Computed values

We ran DFT-r2SCAN on Mn3Fe2Ir2Ga (P-4m2) and found that its density is 11.31 g/cm³, its energy above competing phases is 50 meV/atom, its cohesive energy is 4.80 eV/atom and its states at Fermi level is 0.63 per eV per atom.

We ran DFT-r2SCAN on Hf2VN4 (P6_3/mmc) (remark: the magnetic order is undecided) and found that its magnetic moment is 0.13 μB per atom.

When LiMnAs (P4/nmm) is calculated with r2SCAN+rVV10, the shear modulus is 42 GPa and the Young's modulus is 101 GPa.

We ran DFT-r2SCAN on Sc3Co3InGe2 (P-62m) and found that its bulk modulus is 104 GPa.